Simulation summary

PBEsol predicts that a sheet of Pb2NBr has a mean distance to the nearest neighbour of 2.445 Å, a height between the outermost atoms of 8.869 Å, a lattice constant a of 3.782 Å, a lattice constant b of 4.692 Å and a mean distance from the Pb site to its first shell of neighbours of 2.328 Å.

PBEsol gives InGaAlSb3 in P3m1 (+2% uniaxial strain along [1-100], other dimensions held) a mean distance to the nearest neighbour of 2.693 Å, a shortest distance from Ga to its first shell of neighbours of 2.669 Å and a longest distance from Ga to its first shell of neighbours of 2.722 Å.

PBE predicts that ordered Hf$_{0.5}$Zr$_{0.5}$O$_{2}$ in I4$_{1}$/a (+1% strain along [001], no Poisson relaxation) has a mean distance to the nearest neighbour of 2.061 Å, a shortest distance from O to its first shell of neighbours of 2.058 Å and a longest distance from O to its first shell of neighbours of 2.079 Å.

PBE gives BaCaO2 in P4/mmm (on the lattice of BaSrO2) a mean distance to the nearest neighbour of 2.714 Å and a mean distance from the Ca site to its 6 nearest neighbours of 2.717 Å.

PBE predicts that SnSi11 in Pmm2 (on the lattice of GeSi11) has a mean distance to the nearest neighbour of 2.357 Å and a mean distance from the Sn site to its 4 nearest neighbours of 2.537 Å.

PBEsol gives Sc6InN7 in R-3m (+2% biaxial strain in the (0001) plane, other dimensions held) a mean distance to the nearest neighbour of 2.272 Å, a shortest distance from In to its first shell of neighbours of 2.328 Å and a longest distance from In to its first shell of neighbours of 2.328 Å.

rev-vdW-DF2 predicts that β-SnSe (+1.6% strain along [001], no Poisson relaxation) has a mean distance to the nearest neighbour of 2.736 Å, a shortest distance from Sn to its first shell of neighbours of 2.736 Å and a longest distance from Sn to its first shell of neighbours of 3.047 Å.

PBE predicts that Co7 Cu3 in P3m1 (cell parameters taken from Co$_{7}$Pd$_{3}$) has a mean distance to the nearest neighbour of 2.526 Å and a mean distance from the Cu site to its 12 nearest neighbours of 2.630 Å.

rev-vdW-DF2 predicts that C3 Ge3 Sn2 V4 in P3m1 (cell parameters taken from Sn$_{2}$Si$_{4}$C$_{3}$Ge$_{3}$) has a mean distance to the nearest neighbour of 2.216 Å and a mean distance from the V site to its first shell of neighbours of 2.271 Å.

PBE gives Mg1 O3 Zn2 in P3m1 (under biaxial strain of +2.25% in the (0001) plane, other dimensions fixed) a mean distance to the nearest neighbour of 2.029 Å, a shortest distance from Zn to its first shell of neighbours of 2.034 Å and a longest distance from Zn to its first shell of neighbours of 2.046 Å.

PBEsol predicts that Ni3 O4 in I4$_{1}$/amd (cell parameters taken from Mn$_{3}$O$_{4}$) (remark: doubtful) has a mean distance to the nearest neighbour of 1.946 Å and a mean distance from the Ni site to its 4 nearest neighbours of 1.959 Å.

PBE predicts that YCu4Al8 in I4/mmm (+2% biaxial strain in the (100) plane, other dimensions held) has a mean distance to the nearest neighbour of 2.659 Å, a shortest distance from Y to its first shell of neighbours of 3.064 Å and a longest distance from Y to its first shell of neighbours of 3.410 Å.